DFT results

Formula & Symmetry & Functional & Theoretical band gap [eV] \\
\hline
Al$_2$Ga$_3$N$_3$Sb$_2$ & R3m, No. 160 & PBEsol & 0.00 \\
ZnNiLa$_2$ & Amm2, No. 38 & AM05 & 0.00 \\